Simulation summary

[PET-MAD-S 1.6 (machine-learned potential)] W5Mo [P4/mmm], on the lattice of Nb5Mo (remark: without LO-TO splitting): highest optical phonon frequency at Γ = 201 cm⁻¹
[DFT (PBEsol)] Sc4MgAg [P4/mmm] (remark: doubtful): room-temperature resistivity = 95.4 uOhm cm